SevenNet-0 (machine-learned potential) gives monoclinic Sc2TaNbO8 in P2 (uniaxial strain ε = -0.75% along [001]) an energy relative to the unstrained cell of 0.407 meV/atom and a uniaxial stress, positive in tension of -1.434 GPa. SevenNet-0 (machine-learned potential) gives trigonal PbGe7 in P3m1 (uniaxial strain ε = -2% along [0001]) an energy relative to the unstrained cell of 1.043 meV/atom and a uniaxial stress, positive in tension of -0.633 GPa. SevenNet-0+D3(BJ) (machine-learned potential) gives hexagonal InGaS2 in P-6m2 (lattice parameters set to InGaSe2 values) (remark: without LO-TO splitting) a top optical phonon of 294 cm⁻¹. DFT (PBE) predicts that In5AlP6 in Pm (-2% biaxial strain in the (001) plane) has a lattice constant a of 7.055 Å, a lattice constant b of 4.075 Å, a lattice constant c of 10.30 Å, a density of 4.413 g/cm³, a mean distance to the nearest neighbour of 2.487 Å and a shortest distance from In to its first shell of neighbours of 2.521 Å. DFT (PBE) gives CdSn2O5 in Cmcm (-3% biaxial strain in the (001) plane) a longest distance from Cd to its first shell of neighbours of 2.526 Å and a strain normal to the (001) plane of 2.939 %. LAK gives tetragonal Tl2SbBi in P4/mmm (lattice parameters set to In2SbBi values) (remark: doubtful) a mean Fermi velocity of 6.179 10⁵ m/s. DFT (PBEsol) gives orthorhombic Ti4RhAl7 in Pmmm a volume of 15 Å³ per atom. r2SCAN meta-GGA gives tetragonal Ge2Si in I4/mmm a density of states within about 0.2 eV of the Fermi level of 0.389 states/eV per atom, a mean Fermi velocity of 11.67 10⁵ m/s and an energy relative to the Pm structure of 604.7 meV/atom. r2SCAN meta-GGA gives tetragonal CoNbF6 in P4_2/mcm a largest spin moment on one atom of 2.800 μB. GFN1-xTB (tight binding) gives trigonal Ge3Si in P3m1 ((0001)-plane biaxial strain: -4.5%) a volume of 22 Å³ per atom. DFT (PBEsol) predicts that monoclinic Mg4SnZnO6 in P2/m (pressure: 4 GPa) has a computed smallest direct gap of 1.220 eV. DFT (PBEsol) gives rhombohedral LiFe6SnGe3 in R3m ((0001) plane strained biaxially by -2.4%, remaining dimensions unchanged) (remark: doubtful) a density of states within about 0.4 eV of the Fermi level of 0.737 states/eV per atom and a largest spin moment on one atom of 1.600 μB. MACE-MPA-0 (machine-learned potential) predicts that Fe3Co2Ni7 in Amm2 (-1% uniaxial strain along [001]) has a volume of 11 Å³ per atom. DFT (PBE) predicts that orthorhombic HfSnO4 in Cmmm (uniaxial strain ε = +3% along [100]) has a lowest optical phonon at the zone centre (negative if imaginary) of 113.0 cm⁻¹ and a mean electronic relative permittivity of 4.569. DFT (PBE) predicts that tetragonal MnPdCo2 in P4mm (uniaxial strain ε = +0.75% along [001]) has a net moment of 1.7 μB per atom. RPBE gives KMgBi in P4/nmm a bulk modulus of 17 GPa.